Simulation summary

Within r²SCAN+rVV10, a C atom (in C2H6Ga; bonded to 3 H and Ga; one of 2 alike) of reacted GaMe3 (split into C2H6Ga (on O) and CH3 (on Zn)) on hydroxylated wz-ZnO(0001) (5.6 μ-OH nm⁻²) (adsorbate coverage of 0.92 per nm²) (remark: the slab has an unscreened polarization field; other products may be lower) is found to have a carbon–hydrogen bond length of 1.09 Å, a carbon–gallium bond length of 1.96 Å and a height above the topmost non-hydrogen atom of the adsorbate-free surface of 3.4 Å.
An O atom (bonded to C) of intact adsorbed CoCp(CO)2 on non-crystalline Al₂O₃ carrying 7.2 OH per nm² of surface (adsorbate coverage of 0.90 per nm²) was studied in r²SCAN+rVV10 (remark: one small patch, and a learned potential made the glass; the surface is metastable, as it has a lower form), where its oxygen–carbon bond length equals 1.15 Å and its height above the topmost non-hydrogen atom of the adsorbate-free surface equals 2.9 Å.
Within harmonic transition-state theory on rev-vdW-DF2, CH₂CNCH* + O* -> CH₂CNC* + OH* on Ir (111) (remark: this method missed its lab check on barriers) is found to have a log₁₀(k1/s⁻¹), forward step, per site with θ = 1 for each adsorbed reactant, T = 200 °C of -0.9, a log₁₀(k1/s⁻¹), forward step, per site with θ = 1 for each adsorbed reactant, T = 300 °C of 1.6, a log₁₀(k1/s⁻¹), forward step, per site with θ = 1 for each adsorbed reactant, T = 400 °C of 3.3 and a log10 kb (s⁻¹ per site, unit coverages) at 300 °C of 5.0.
The reaction HfCp(NMe2)3 → C11H22HfN3* + H* (by C-H scission; HfCp(NMe2)3 = (cyclopentadienyl)tris(dimethylamido)hafnium) at a full inhibitor layer of pivalic acid (bound by tBuCOOH → C5H9O2* + ½ H2; 3.8 per nm²), less one molecule per cell, on bare Ru(0001) (1.57 nm² cell) was studied in rev-vdW-DF2//r²SCAN+rVV10 (remark: not checked against measurements; the inhibitors move aside, over an unknown barrier), where its E(adsorbed products) − E(separated reactants) equals -0.34 eV.
A selenium substitutional in diamond cubic Si (Fd3̄m, No. 227) (charge +1, spin 1/2, about Td symmetry, nucleus: Si with 4 Si at 2.34 to 2.36 Å, 2.34 Å from the atom with the most spin, mean of 12 alike) was studied in DFT-HSE06, where its net unpaired spin inside the atomic Voronoi polyhedron equals 0.008 electrons, its local s-channel spin population (PAW-sphere projection) equals -0.001 electrons, its p-orbital spin population in the atom's PAW sphere equals -0.002 electrons and its d-orbital spin population in the atom's PAW sphere equals 0.002 electrons.
diamond-structure Ge (Fd-3m) in which In replaces 1.85% of the atoms (N_In = 8.1×10²⁰ cm⁻³) (periodic neutral impurities, r2SCAN lattice of the undoped host, spin-orbit coupling neglected, conduction band minimum taken at the L point) was studied in HSE06 on r²SCAN geometries (remark: not checked against measurements), where its relative band velocity at EF (doped/undoped, with the dopant-array band-folding correction) equals 1.01, its band-unfolding weight on the Fermi surface equals 85 %, its In character of the band at the Fermi surface equals 6.1 % and its site-projected band weight at the Fermi surface (replaced atom, before doping) equals 1.9 %.
A vacancy of Ga next to a vacancy of N in wurtzite GaN (P63mc) (charge +3, spin 3/2, about Cs symmetry, nucleus: Ga with 4 N at 1.93 to 1.95 Å, 1.93 Å from the atom with the most spin, mean of 2 alike) was studied in DFT-HSE06 (remark: a state with opposed spins is lower; the ground state is unsure; the isotropic part lacks core polarization), where its ⁶⁹Ga principal hyperfine coupling constant (smallest in magnitude) equals -36.9 MHz, its ⁶⁹Ga A-tensor eigenvalue of intermediate magnitude equals -37.1 MHz and its principal value of A(⁶⁹Ga) with the greatest magnitude equals -38.3 MHz.
Silicon hopping between interstitial positions in hexagonal La₂O₃ (P3̄m1, No. 164) (path: the lowest for long-range travel within one plane, charge 0) was studied in DFT-r2SCAN (remark: a rival form or path lies close; not checked against measurements), where its lowest principal value of the elastic dipole difference, saddle point minus orientation-averaged ground state (positive = expansive) equals -9.0 eV, its middle eigenvalue of ΔP = P_saddle − ⟨P_ground state⟩, with ⟨ ⟩ the average over orientations (positive for lattice expansion) equals 0.7 eV and its largest eigenvalue of ΔPij = Pij(saddle) − ⟨Pij(ground state)⟩ averaged over orientations (positive for lattice expansion) equals 10.7 eV.